Computed values

amorphous SiO2 with 4.1 OH per nm², reaction [C2H3O2]* + MoO2Cl2 → Cl* + [C2H3O2]MoO2Cl at a full inhibitor layer of acetic acid (bound by AcOH + OH* → C2H3O2* + H2O; 3.4 per nm²), less one molecule per cell,, 1.45 nm² cell; r2SCAN+rVV10 (remark: not checked against measurements; one patch of a glass that a learned potential made; the slab has a lower form); E_TS − E(separated reactants) 0.69 eV; energy barrier with respect to the adsorbed state 1.52 eV; reaction energy from the separated reactants to the adsorbed products -0.74 eV; overall reaction energy, separated reactants to separated products 0.26 eV
amorphous Al₂O₃ surface bearing 7.2 OH groups per nm², reaction O-H* + MoO2Br2 → O-MoO2Br* + HBr at a full inhibitor layer of bis(dimethylamino)dimethylsilane (bound by SiMe2(NMe2)2 + H* → SiC4H12N* + C2H7N; 1.8 per nm²), cell footprint 1.11 nm²; r2SCAN+rVV10 (remark: not checked against measurements; an unconfirmed saddle; one patch of a glass that a learned potential made; the slab has a lower form); E_TS − E(separated reactants) -0.38 eV; energy barrier with respect to the adsorbed state 0.94 eV; increase in TS energy caused by the inhibitor, relative to the uninhibited surface, each at its best site 0.65 eV